With r²SCAN, we obtain for Rb2Li4PSb (Pmm2) a calculated smallest direct gap of 1.012 eV.